Computed values

| Formula | Case | Theory | Remark | Result |
|---|---|---|---|---|
| amorphous InGaZnO4 of low density (5.24 g/cm³) | Ga atom (neighbours O at 1.80, 1.84, 1.86 and 1.88 Å; nearest metal Zn at 3.15 Å; 2.41 Å from the defect) at interstitial H (charge +1; as a hydroxyl; nearest metals Ga at 2.4 Å, In at 2.6 Å, Zn at 3.2 Å, Zn at 3.4 Å and Ga at 3.8 Å) | HSE06 on r2SCAN geometries | such values missed their lab check; a learned potential made the glass; the structure isn't a minimum in HSE06 | NQCC C_Q for Ga-71 15.9 MHz; EFG tensor asymmetry 0.63 |
| a-InGaZnO (In:Ga:Zn = 1:3:2) | Ga atom (bonded to 5 O; 3.55 Å from the defect) at an O vacancy (charge +2; the missing O was bonded to 2 In and 1 Zn; nearest metals In at 2.2 Å, In at 2.5 Å, Zn at 2.7 Å, Ga at 3.4 Å and Ga at 3.5 Å) | HSE06 on r2SCAN geometries | such values missed their lab check; a learned potential made the glass; includes a lasting rearrangement of the glass; the sign means little, as η is near 1 | NQCC C_Q for Ga-71 -18.8 MHz |